DFT results

According to HSEsol, MgCd2ZnTe4 in Cm (remark: doubtful: it includes the strain energy of another functional's geometry) has an energy of mixing from Cd3ZnTe4 and Mg3ZnTe4 in the Cm structure of 0.376 meV/atom.